Calculated properties

## single Si atom adsorbed on Ti(0001)
PBEsol results
remark: the program warned about an electronic state
distance to the nearest Ti atom (at its lowest site): 2.45 Å
height above the clean surface's outermost atom (at its lowest site): 1.54 Å
magnitude of its Hirshfeld spin moment (at its lowest site): 0.01 μB